{"compound": "hexagonal intermetallic Sc5Zr", "space_group": "P-62m, #189", "method": "r2SCAN", "shear modulus [GPa]": 36.0, "Young's modulus [GPa]": 90.4, "Poisson coefficient": 0.26, "crystal density [g/cm3]": 3.57, "hydrostatic bulk modulus [GPa]": 61.5, "elastic anisotropy index Aᵁ": 0.01}
{"compound": "triclinic C28H32CdN2O4P2S4", "space_group": "P-1, #2", "method": "r2SCAN+rVV10", "shear modulus [GPa]": 5.0, "Young's modulus [GPa]": 13.0, "Poisson coefficient": 0.30, "crystal density [g/cm3]": 1.62, "hydrostatic bulk modulus [GPa]": 8.1, "elastic anisotropy index Aᵁ": 4.1}
{"compound": "trigonal Ti3VC2P2", "space_group": "P3m1, #156", "method": "r2SCAN", "shear modulus [GPa]": 139, "Young's modulus [GPa]": 341, "Poisson coefficient": 0.22, "crystal density [g/cm3]": 4.79, "hydrostatic bulk modulus [GPa]": 203, "elastic anisotropy index Aᵁ": 0.39}
{"compound": "rhombohedral manganese rhodium telluride Mn3RhTe8", "space_group": "R-3m, #166", "method": "r2SCAN+rVV10", "shear modulus [GPa]": 12.1, "Young's modulus [GPa]": 32.2, "Poisson coefficient": 0.33, "crystal density [g/cm3]": 6.70, "hydrostatic bulk modulus [GPa]": 31.6, "elastic anisotropy index Aᵁ": 1.2}
{"compound": "orthorhombic intermetallic Sr2PdAg3", "space_group": "Pmm2, #25", "method": "r2SCAN", "shear modulus [GPa]": 17.2, "Young's modulus [GPa]": 45.9, "Poisson coefficient": 0.34, "crystal density [g/cm3]": 6.49, "hydrostatic bulk modulus [GPa]": 42.1, "elastic anisotropy index Aᵁ": 0.51}
{"compound": "ScPdP", "space_group": "Pnma", "method": "r2SCAN", "shear modulus [GPa]": 74.9, "Young's modulus [GPa]": 192, "Poisson coefficient": 0.28, "crystal density [g/cm3]": 6.40, "hydrostatic bulk modulus [GPa]": 145, "elastic anisotropy index Aᵁ": 0.13}
{"compound": "hexagonal samarium zinc germanide Sm2Zn6Ge3", "space_group": "P-62m, #189", "method": "r2SCAN", "shear modulus [GPa]": 58.5, "Young's modulus [GPa]": 144, "Poisson coefficient": 0.23, "crystal density [g/cm3]": 7.56, "hydrostatic bulk modulus [GPa]": 88.0, "elastic anisotropy index Aᵁ": 0.00}
{"compound": "orthorhombic strontium gold phosphide SrAu2P4", "space_group": "Fddd, #70", "method": "r2SCAN", "shear modulus [GPa]": 14.8, "Young's modulus [GPa]": 40.3, "Poisson coefficient": 0.36, "crystal density [g/cm3]": 6.44, "hydrostatic bulk modulus [GPa]": 40.5, "elastic anisotropy index Aᵁ": 5.4}